Computed values

With TASK, we obtain for interstitial H near the interface of Al2O3 on As-terminated In0.5Ga0.5As(001) (depth 1.6 Å in In0.5Ga0.5As from interface 2, bottom In0.5Ga0.5As(001) face (As-terminated) in contact with Al2O3, As coordination 1 at charge +1 and 1 at charge -1) (remark: one site in one model; shallow levels aren't counted) a lowest-energy charge state with the Fermi level at the In0.5Ga0.5As valence band edge of 1 e and a stable charge q at the In0.5Ga0.5As conduction-band edge Fermi level position of -1 e.